According to hybrid DFT (HSE06), a Si dangling bond (backed by three Si, a model of the Pb1 centre) with added SH near the interface of Si4O5N2 on Si(001) (1.1 Å into the Si from interface 2) (remark: one site in one model; the site was built around H, so may be tight; a lower structure may be missing; not checked against measurements) has a passivation reaction energy (negative if exothermic) exchanging atoms with orthorhombic S8 and H2 molecules (Fermi level at mid-gap of Si) of -0.08 eV and an E(products) − E(reactants) for passivation by H$_{2}$S yielding 1/2 H$_{2}$, with ε$_{F}$ at silicon midgap of 0.35 eV.
At the DFT (r2SCAN) level, a Si dangling bond (backed by three O) with added SH near the interface of SiO2 on Si(001) (3.1 angstroms inside the SiO$_{2}$ (amorphous) from interface 1) (remark: one site in one model; the site was built around H, so may be tight; a lower structure may be missing; not checked against measurements) shows a passivation reaction energy (negative if exothermic) exchanging atoms with orthorhombic S8 and H2 molecules (Fermi level at mid-gap of Si) of -2.75 eV and an E(products) − E(reactants) for passivation by H$_{2}$S yielding 1/2 H$_{2}$, with ε$_{F}$ at silicon midgap of -2.47 eV.